DFT (PBEsol) gives Ti<sub>2</sub>Ag [I4/mmm] (+1% uniaxial strain parallel to [100]) a lowest optical phonon at the zone centre (negative if imaginary) of 133.3 cm⁻¹. DFT (PBEsol) gives Ti<sub>3</sub>Ni<sub>2</sub>Zn<sub>3</sub> [P-62m] (with the lattice vectors of Ti<sub>3</sub>Ni<sub>2</sub>Au<sub>3</sub>) a density of states within about 0.2 eV of the Fermi level of 0.900 states/eV per atom. r2SCAN+rVV10 gives NaTlS [P4/nmm] an energy of formation of -0.83 eV per atom. r2SCAN meta-GGA predicts that AuInSTe [I2<sub>1</sub>2<sub>1</sub>2<sub>1</sub>] has an energy of formation of -0.32 eV per atom. SevenNet-l3i5 (machine-learned potential) gives CaFe<sub>2</sub>S<sub>4</sub> [I4/m] a volume of 19.0 Å³ per atom. PET-MAD-S 1.6 (machine-learned potential) gives Zn<sub>3</sub>CdGa<sub>2</sub>P<sub>2</sub>N<sub>8</sub> [P1] a bulk modulus of 181 GPa. HSE06 hybrid DFT gives TiAlH<sub>6</sub> [R-3] (remark: doubtful: a missing or small moment may come from starting with too little spin, or none; without LO-TO splitting) a top optical phonon of 1902 cm⁻¹. PET-OMat-S (machine-learned potential) predicts that IrGe<sub>2</sub> [Pnnm] has a lowest optical phonon at the zone centre (negative if imaginary) of 60.69 cm⁻¹. r2SCAN meta-GGA gives TaGe [P2<sub>1</sub>3] a density of states within about 0.2 eV of the Fermi level of 0.284 states/eV per atom. r2SCAN meta-GGA predicts that Bi4O7 [P-1] (-1% biaxial strain in the (001) plane) (remark: without LO-TO splitting) has a top optical phonon of 651 cm⁻¹. r2SCAN+D3(BJ)-ATM gives RbPtO<sub>6</sub>Br [P312] (remark: doubtful) a hole mass (harmonic mean over directions) of 4.851 m_e. DFT (PBEsol) gives Nb<sub>2</sub>W<sub>2</sub>VC<sub>5</sub> [P3m1] a computed band gap of 0.00 eV. DFT (PBEsol) gives TaAl5 [P4/mmm] a resistivity times mean free path, ρλ (along c) of 9.082 10⁻¹⁶ Ω m². r2SCAN meta-GGA gives delafossite LaCuO<sub>2</sub> (+3% strain along [11-20], no Poisson relaxation) a lowest optical phonon at the zone centre (negative if imaginary) of 108.8 cm⁻¹. DFT (PBEsol) gives Y2ScGa6 [P6/mmm] a density of states within about 0.2 eV of the Fermi level of 0.522 states/eV per atom, a shear modulus (Hill average) of 46.50 GPa, a Young's modulus (Hill average) of 115.5 GPa, an elastic constant C11 of 189.0 GPa, an elastic constant C12 of 50.86 GPa and an elastic constant C13 of 61.48 GPa. LAK predicts that B2 TiRu (under +4.5% shear between [001] and [110]) has a density of states within about 0.2 eV of the Fermi level of 0.208 states/eV per atom, a mean Fermi velocity of 7.067 10⁵ m/s, an energy relative to the unstrained cell of 8.803 meV/atom and a shear stress of 4.197 GPa. HSE06 hybrid DFT predicts that CsKAgSb [P2<sub>1</sub>/m] (-3.6% (001) biaxial strain, out-of-plane dimension fixed) has a computed smallest direct gap of 1.653 eV, an energy relative to the unstrained cell of 11.76 meV/atom and a mean in-plane stress, positive in tension of -1.486 GPa. SevenNet-0 (machine-learned potential) gives KHI<sub>2</sub> [R-3m] (remark: doubtful: it relaxed to a cell whose proportions differ from the given one's by over 8%) a lowest optical phonon at the zone centre (negative if imaginary) of -1052 cm⁻¹. r2SCAN+rVV10 predicts that CrCo<sub>2</sub>In [Fm-3m] has an energy of formation of 0.21 eV per atom. LDA+U+SOC predicts that MgIn3O [Pm-3m] (on the lattice of MgY3O) has a density of states within about 0.2 eV of the Fermi level of 0.435 states/eV per atom. PET-OMat-S (machine-learned potential) predicts that RhPd [P-6m2] has an energy of formation of 0.11 eV per atom. vdW-DF3-opt2 gives TiS<sub>2</sub> (titanium(IV) sulfide) [P4<sub>2</sub>/mnm] a density of states within about 0.2 eV of the Fermi level of 0.133 states/eV per atom. MACE-MPA-0 (machine-learned potential) predicts that Ti<sub>3</sub>Mn<sub>2</sub>Fe [P4/mmm] has a shear modulus (Hill average) of 81.68 GPa, a Young's modulus (Hill average) of 212.1 GPa, an elastic constant C11 of 335.9 GPa, an elastic constant C12 of 96.61 GPa, an elastic constant C13 of 94.10 GPa and an elastic constant C33 of 333.0 GPa. rigid-ion Morse (force field) gives ZrTiGe<sub>2</sub>O<sub>8</sub> [Immm] (at 5 GPa) (remark: without LO-TO splitting) a top optical phonon of 1036 cm⁻¹.